Na2ZrO3 (space group C2/c); r²SCAN+rVV10; density: 4.18 g/cm^3; energy relative to competing phases: -173 meV atom⁻¹; E_coh: 5.65 eV atom⁻¹; vs experimental value: Na2ZrO3 (hexagonal): density = 4 g/cm³
RaRu2Sb2 (space group I4/mmm); isotropic Eliashberg theory in PBEsol; isotropic Eliashberg T_c: 0.0 K